- Ag8Zn3Sc4ZrF28 (P1): HSE06 calculated band gap 3.06 eV
- TbPd3Au2 intermetallic (Cmmm): r²SCAN (remark: 4f levels left out) calculated band gap 0.00 eV